crystal & space group & functional & result \\
\hline
silicon(IV) selenide & I-42d, no. 122 & WC & m$_{e}$* 0.49 m0 \\
ZnSc$_{2}$GeO$_{6}$ & P-3m1, no. 164 & rVV10 & softest optical mode frequency at q = 0 (negative if unstable) 53.24 1/cm \\
YNi3Zn2 & Cmmm & PBEsol & calculated electronic band gap 0.00 eV \\
RuCu4 & I4/mmm & PET-MAD-S 1.6 (machine-learned potential) & c$_{44}$ 101.1 GPa; VRH Poisson's ratio 0.337; longitudinal wave velocity of the polycrystalline aggregate 4.949 km s⁻¹; S-wave velocity of the polycrystalline material 2.454 km s⁻¹; Debye temperature derived from elastic moduli 358.0 K \\